Computed values

[GGA-PBEsol] RbO3Br (space group R3m), (11-20) surface, film thickness 12.3 Å: ionisation energy = 6.6 eV
[r²SCAN+rVV10] CrPS4 (space group C2/m), sheet, 2 layers: ionisation energy = 6.1 eV
[r²SCAN] CdScInO4 (space group R3m), (11-20) surface, film thickness 7.0 Å: ionisation energy = 5.8 eV
[r²SCAN+rVV10] WMoO6 (space group Pmn21), sheet, 1 layer (remark: doubtful): ionisation energy = 9.2 eV